First-principles data

rev-vdW-DF2//r2SCAN+rVV10 gives Si(OEt)4 adsorbed on bare α-Al2O3(0001) (molecular adsorbate, areal density 0.73 nm⁻²) (remark: not checked against measurements) an adsorption energy (negative if bound) of -2.15 eV. r2SCAN+rVV10 gives the etch step (*CH2)2(*O)SiF + H(g) → (*CH2)(*O)SiF• + *CH3 (H• breaking the Si-C back bond, from the C side; CH2 in place of two of the site's O neighbours) on hydroxylated α-cristobalite SiO2(101) surface with a single-silanol density of 4.9 OH/nm² (1.63 nm² supercell) (remark: the product probably lies well above its usual form) a length of the new C-H bond in the product of 1.10 Å. non-spin-polarized r2SCAN+rVV10//rev-vdW-DF2 gives the reaction NH2* + O* → NH* + OH* on CoSi2(110) (remark: the same calculation in rev-vdW-DF2 missed its lab check; these minima needn't be the lowest) a forward barrier from the local minimum just before the transition state of 0.801 eV and a reverse barrier from the local minimum just after the transition state of 0.097 eV. harmonic transition-state theory on r2SCAN+rVV10//rev-vdW-DF2 gives N2O(a) → N2(a) + O(a) on the Ni(111) facet (remark: the same calculation in rev-vdW-DF2 missed its lab check on barriers) a log10 of the forward rate constant in s⁻¹ (200 °C) of 12.6, a log10 of the forward rate constant in s⁻¹ (300 °C) of 12.6, a log10 of the forward rate constant in s⁻¹ (400 °C) of 12.6, a log10 of the backward rate constant in s⁻¹ (300 °C, per site at unit coverages) of -11.7 and a log10 of the reaction probability per collision from the gas (300 °C) of 0.0. BEEF-vdW on rescaled rev-vdW-DF2 geometries gives one silver atom incorporated on the scandium sublattice of Al3Sc at 0.2 Å below the Al/Sc-terminated (111) face (remark: the same calculation in rev-vdW-DF2 missed its lab check on pure metals) a substitution energy (Ag taken from solid Ag, Sc returned to solid Sc) of 1.71 eV and a segregation energy (from the like site 4.9 Å deep, negative if this site is favored) of -1.04 eV. optB88-vdW//rev-vdW-DF2 gives the reaction Ta(N(CH3)2)N* → Ta(N(CH3)2)* + N* on N-terminated ε-TaN(10-11) (remark: this method puts whole depositions too far uphill) a reaction energy (each species adsorbed separately) of 1.02 eV. HSE06//r2SCAN+rVV10 gives the GaN (0001) face bearing NH3 on one in four first-layer Ga atoms and NH2 on all the others, once F has displaced 5.7 NH2/nm² (1.05 nm² supercell) (remark: the polar slab has an unscreened field) a highest occupied level of the slab's upper half (relative to vacuum) of -6.82 eV and a lowest unoccupied level of the slab's upper half (relative to vacuum) of -2.66 eV. RPBE gives a single Mo adatom on Ta(110) with Pb in a quarter of its top layer (remark: not checked against measurements; the adatom is metastable, as it's lower once it enters or rearranges the surface; the added element's arrangement is assumed) a hopping diffusion barrier in the easiest direction of 1.241 eV and a barrier for exchange with a surface atom of 0.572 eV.